crystal	space group	method	calculated band gap [eV]
Cs2AuO2Br	Cmcm	DFT-HSE06	3.23
PdCs2I4Br2	I4/mmm, no. 139	r²SCAN+rVV10	0.00
KBiF6	P42/mcm	DFT-HSE06	5.36
BeBaO2	I4/mcm, no. 140	r²SCAN+rVV10	3.78
La4B3N6	C2/m	r²SCANh	0.00
ScBe4Al	F-43m	DFT-r2SCAN	0.00
Cr2S2Br	Pnma, no. 62	DFT-r2SCAN	0.00
cesium hexafluorotitanate	Fm-3m, no. 225	PBE0	8.22